Calculated properties

## m-ZrO2, calcium–aluminum complex (Ca_Zr–Al_Zr), charge -3, atom: Ca with 7 O at 2.22 to 2.49 Å, part of the defect
r2SCAN ΔSCF results
remark: such values missed their lab check, which had only other elements
Ca 2p XPS chemical shift vs. Ca on the Zr site (q = -2): 0.16 eV
Ca 2p initial-state CLS vs. Ca_Zr (q = -2): 0.17 eV
Ca 2p XPS shift due to final-state effects (referenced to calcium substituting for zirconium in the -2 charge state): -0.01 eV

## monoclinic HfO2 [P21/c], Ca on Hf's site next to interstitial H, charge -1, atom: Ca with 1 H at 2.17 Å and 7 O at 2.24 to 2.37 Å, part of the defect
HSE06 ΔSCF on r2SCAN geometries results
remark: such values missed their lab check, which had only other elements
Ca 2p XPS chemical shift vs. Ca on the Hf site (q = -2): 0.44 eV